Calculated properties

According to r²SCAN, the Σ11 (554)/(-1-18)[1-10] asymmetric tilt grain boundary in bcc Ta has a shortest Ta-Ta distance of 2.55 Å.